Computed values

Crystal & Case & Functional & Remark & ΔE_rxn (separated reactants → separated products) [eV] \\
\hline
amorphous SiO2 with 4.1 OH/nm² & reaction O-H* + Hf(MeCp)2Me2 → O-Hf(MeCp)2Me* + CH4 (Hf(MeCp)2Me2 = dimethylbis(methylcyclopentadienyl)hafnium) at a full inhibitor layer of acetic acid (bound by AcOH + OH* → C2H3O2* + H2O; 3.4 per nm²), less one molecule per cell,, in-plane cell area 1.45 nm² & optB88-vdW//r2SCAN+rVV10 & not checked against measurements; one patch of a glass that a learned potential made; the separated products may be too high; the slab has a lower form & -2.40 \\